Simulation summary

According to G0W0@r2SCAN + r2SCAN relaxation energies, Ce on In's site in InAlP2 (P-4m2) (remark: less sure for a partly filled d or f shell; a doubtful quasiparticle; not converged with the cell's size; not checked against measurements) has a (0/+) CTL above the VBM of 0.46 eV. At the r2SCAN meta-GGA level, interstitial Br in nickel monosilicide (Pnma) (Br on the Si site with the host atom pushed off it, p(HBr) = p(H2) = 1 bar, assuming no compound formation) (remark: not checked against measurements; the small cell strains the interstitial, raising its energy) shows a log10 of the bromine solubility (atoms per host atom) at 100 °C of -87.0, a log10 of the bromine solubility (atoms per host atom) at 400 °C of -50.6 and a log10 of the bromine solubility (atoms per host atom) at 800 °C of -33.6. At the r2SCAN+rVV10 level, the band of the O-H stretch of OH bonded to Mo (one mode per cell) at the reacting site after the step O-MoO2Cl* + H2O → O-MoO2(OH)* + HCl (earlier: MoO2Cl2 binds at O-H and loses Cl as HCl) on hydroxylated m-HfO2(-111) with 2.3 terminal and 2.3 bridging OH groups per nm² (cell covering 1.3 square nanometres) (remark: not checked against measurements; the product may have lower forms) shows an IIR per cell (E ⊥ surface) of 120 km/mol. At the r2SCAN+rVV10 level, Hf0.5Zr0.5O2 (polar orthorhombic Pca2₁) doped with Sr on 6.25% of the cation sublattice and charge-balanced by vacancies on 3.12% of O sites (ε = 0% (biaxial), (111) film, Hf15Zr15Sr2O62 SQS supercell, uniform P reversal, spacer and polar layers trading places) shows a transition-state volume per cation of 34.09 Å³ and a theoretical electronic band gap (at the transition state) of 4.21 eV. At the r2SCAN+rVV10 level, the reaction Si-H + HBr → Si-Br + H2 of one molecule with one Si-H bond in a-Si:H with 10 at.% H (H12Si108 model) (mean from a sample of 3 typical bonds) (remark: this method missed its lab check on reaction energies; a learned potential made the glass; some cells of the glass have a lower form) shows a reaction energy (relative to the gas-phase molecule and pristine glass, by-product in the gas phase, negative if exothermic) of -0.21 eV. At the rev-vdW-DF2//r2SCAN+rVV10 level, the reaction H2O(g) → O(surface) + H2(g) on clean InP(110) surface after uptake of 16.3 O atoms/nm² (simulation cell with a 1.47 nm² cross-section parallel to the surface) (remark: r2SCAN+rVV10 missed its lab check on metals; a rebuilt layer, which a real surface needn't reach) shows an average reaction energy from zero to this coverage of -0.51 eV. According to ωB97M-V//ωB97X-D3(BJ), the reactant complex of the gas-phase ligand exchange Ir(acac)3 + BH3 → IrH(acac)2 + BH2OC(CH3)(CHC(CH3)(O)) (singlet; acac: acetylacetonate) (remark: not checked against measurements) has an enthalpy minus the summed enthalpies of the isolated reactants, all at 298 K of -62.3 kJ mol⁻¹. According to HSE06 on r2SCAN geometries, an O atom (bonded to 3 Ga; 2.62 Å from the defect) (the higher in coupling of 2 such) at interstitial H (charge -1; as H on metal; nearest metals Ga at 1.6 Å, Ga at 2.6 Å, Ga at 2.7 Å, Ga at 2.8 Å and Zn at 2.9 Å) in amorphous Ga-Zn oxide (Ga:Zn = 5:1) (remark: such values missed their lab check; a learned potential made the glass; usually not the lowest form at this charge) has a NQCC C_Q for ¹⁷O of 5.30 MHz. At the LAK on r2SCAN geometries level, the 4H polytype of SiC (P6₃mc) with beryllium substituted for 6.25% of its silicon atoms (3.0×10²¹ dopants per cm³) (periodically repeated neutral dopants, h site coordinated by 4 C, r2SCAN lattice constants of the pristine host, site symmetry 3m, no SOC) (remark: not checked against measurements; another form is close in energy, and other methods may prefer it; its carriers are neither clearly free nor bound; the valence band edge is ill-defined) shows a minority-spin VB edge shift (doped − undoped), lowest split level of -0.241 eV, a host VBM character of the lowest VBM-derived minority-spin level of 48 %, a ΔE_VBM (doped − undoped, 2nd-lowest sublevel, minority spin) of 0.682 eV and a minority-spin spectral weight of the second-lowest level of the split valence band edge of 49 %. According to HISS, N on O's site next to interstitial H in beta-Ga2O3 (C2/m) (on the O site with 3 Ga neighbours at a mean 1.87 Å, net spin 1 μB at charge +1 and 0 μB at charge 0, in a metastable form at charge 0) (remark: one charge is never the lowest (negative U); the host also self-traps holes; such values missed their lab check) has a full width at half maximum of the emission band at 0 K for hole capture at charge 0 of 0.58 eV. At the r2SCAN molecular dynamics level, the recoil ejection of AlF2 from the surface of rearranged form of amorphous Al2O3 with OH, then modified (added HF: 5.4 per nm²) (kick along the outward normal to the group AlF2 as a whole, which has 2 Al-O and 1 Al-F bonds to the surface and whose Al lies 1.29 Å below the highest atom, 1.11 nm² cell at 0 K) (remark: not checked against measurements; may be off, as the trajectory didn't conserve energy well; a weaker kick sends it skimming sideways, and might free it in the end; a learned potential made the glass; the threshold for a recoil of one of its atoms alone could be quite different) shows a threshold recoil energy for ejection of Al as AlF3(OH2) of 9.85 eV. According to harmonic transition-state theory on optB88-vdW//rev-vdW-DF2, HCHO(ads) → HCO(ads) + H(ads) on acetylacetonate-covered Mo(110) (2.3 ligands/nm²) (1.75 nm² cell, acac: acetylacetonate) (remark: the same calculation in rev-vdW-DF2 missed its lab check on clean surfaces' barriers; the layer has a lower arrangement that the search missed; any barrier to entering the layer is left out) has a log10 γ (reaction probability per gas-phase collision with the surface, no blocking by the layer, 300 °C) of 0.0. According to r2SCAN on r2SCAN+rVV10 geometries, one Ne atom in amorphous MgSiO3 (at one cell's bottleneck, in a ring of 3 Mg, 3 Si and 6 O atoms, centred 1.6 Å from the nearest atom of the undisturbed glass, closest contact Ne to Mg 2.13 Å) (remark: not checked against measurements; a learned potential made the glass) has a permeation energy barrier ΔE_perm (top of the easiest pathway through the glass, with the free gas as zero) of 2.03 eV and an activation energy for diffusion, from the most stable site to the top of the easiest path through the glass of 2.04 eV. At the r2SCAN+rVV10 level, a neutral S atom on Ge's site in H-terminated Ge(110) (cell cross-section 1.36 nm² parallel to the surface) (remark: this method missed its lab check; includes a rearrangement of the surface) shows an E_seg(6→surface), negative = favourable of -0.94 eV, an E_seg (layer 6 → layer 2), negative if favorable of -0.45 eV and an E_seg(6→3), negative = favourable of -0.08 eV. At the optB88-vdW//rev-vdW-DF2 level, the reaction Al(CH3CH(CH2)CH3)(CH2CHCH2)* → Al(CH3CH(CH2)CH3)* + CH2CHCH2* on Al-terminated NiAl(100) (remark: this method puts whole depositions too far uphill) shows a ΔEr (each adsorbed species calculated separately) of -0.82 eV. According to HISS, the nitrogen vacancy with added oxygen near the interface of pseudomorphic Al0.25Ga0.75N on GaN(0001) (1.0 Å into the Al0.25Ga0.75N from interface 1, the Ga face, (0001), of GaN against Al0.25Ga0.75N) (remark: one site in one model; shallow levels aren't counted) has a stable charge state for EF from EV to EC in GaN of 1 e. According to LAK on r2SCAN geometries, the nearest metal to an H on metal at interstitial H (charge -1) in indium gallium oxide (amorphous, 2 In per 1 Ga) (remark: such values missed their lab check, which had only other elements; a learned potential made the glass; some sites include a lasting rearrangement of the glass; most sites probably have a lower form) has a mean absolute nuclear quadrupole coupling constant C_Q of indium-115 across 21 sites where that atom is indium of 244 MHz, a lower end of the range of ¹¹⁵In C_Q magnitudes at 21 indium sites of 90 MHz, a ¹¹⁵In C_Q magnitude (max. of 21 In sites) of 444 MHz, a standard deviation (1σ) of the magnitude of the ¹¹⁵In quadrupolar coupling constant C_Q over 21 In sites of 90 MHz, a ⟨abs(C_Q)⟩ of ¹¹⁵In over 4 sites bonded to 4 O and 1 H of 221 MHz and a ⟨abs(C_Q)⟩ of ¹¹⁵In over 14 sites bonded to 5 O and 1 H of 244 MHz. At the r2SCAN+rVV10 level, Zr-site-substituted BaZrO3 in the perovskite structure (1 C per 8 f.u.) (sp. gr. R3m, zero applied stress, pseudo-cubic basis with c ≥ b ≥ a) (remark: not checked against measurements; its symmetry isn't settled; includes local shifts around the defects) shows an average polar shift of Zr in the a direction of 0.051 Å, a mean Zr polar displacement ⟨ub⟩ of 0.051 Å and a mean polar off-centring of zirconium along the c axis of 0.051 Å. According to r2SCAN meta-GGA, an extra N atom in amorphous W4N (in one cell, at the most stable site, with nearby atoms W 2.03, W 2.06, W 2.13, W 2.14, W 2.16 Å away, without zero-point energy) (remark: not checked against measurements; a learned potential made the glass) has a lowest site solution energy per atom referenced to gaseous N2 of -1.37 eV. According to ωB97M-V/SMD//B3LYP-D4 with 12 explicit outer waters, [Au(C5H7O2)(OH)]⁻(aq) (linear, singlet, ligand bound by 1 C; ligand, in any protonation state: acetylacetonate) has a total IAO charge on the outer water molecules of -0.46 e. According to ωB97M-V/C-PCM//B3LYP-D4, the cleavage of the Ge–O bond by aqueous HF2⁻ in the Ge(OGeH3)(OH)2-OGeH3 cluster model of GeO2 (3 additional explicit H₂O, etchant at 1 mol L⁻¹, associative reaction path) (remark: this method missed its lab check) has a ΔG of the reactant complex vs. separated reactants (25 °C) of 18.7 kJ mol⁻¹, a G_rel of the 1st TS (forming Ge–F bond, 25 °C, zero at separated reactants) of 26.4 kJ mol⁻¹, a ΔG of the first intermediate (adduct) vs. separated reactants at 25 °C of 3.3 kJ mol⁻¹, a Gibbs energy ΔG of transition state 2 (transfer of hydrogen) relative to the infinitely separated reactants at 25 °C of 19.8 kJ mol⁻¹, a ΔG of the second intermediate vs. separated reactants (adduct, 25 °C) of 12.1 kJ mol⁻¹ and a Gibbs energy ΔG of the Ge–O bond-breaking transition state TS3 at 25 °C referenced to infinitely separated reactants of 27.9 kJ mol⁻¹. According to LAK on r2SCAN geometries, an O atom (bonded to 2 In and 2 Zn; 3.80 Å from the defect) at interstitial H (charge +1; as a hydroxyl; nearest metals Zn at 2.5 Å, In at 2.6 Å, Zn at 2.6 Å, Zn at 2.6 Å and In at 3.0 Å) in indium zinc oxide (amorphous, 1 In per 2 Zn) (remark: such values missed their lab check; a learned potential made the glass; includes a lasting rearrangement of the glass) has a NQCC C_Q for ¹⁷O of -2.11 MHz. According to RPBE, zirconium mononitride (Fm-3m) (under (001)[100] shear, all other stress components relaxed) (remark: the same calculation in r2SCAN missed its lab check) has an ideal shear strength τ_max (first peak of true stress vs. strain) of 28.5 GPa. At the HSE06 hybrid DFT level, the Nb–Y complex (Nb_Zr–Y_Zr) in m-zirconium dioxide (charge -1, spin 1/2, about C1 symmetry, nucleus: O with 1 Zr at 2.01 Å, 1 Nb at 2.03 Å and 1 Y at 2.29 Å, 2.03 Å from the atom with the most spin) shows a ¹⁷O HFC principal value Aii (lowest in magnitude) of -4.65 MHz, a ¹⁷O HFC principal value Aii (second largest in magnitude) of 7.25 MHz, a ¹⁷O HFC principal value Aii (greatest in magnitude) of 8.29 MHz and a core contribution to the ¹⁷O Fermi contact term of 1.39 MHz.